compound; space group; theory; DOS within ~0.2 eV of E_F [states/eV per atom]; average band velocity magnitude at E_F [10⁵ m/s]
V₃Re; Fm3̄m; M11-L; 1.056; 4.073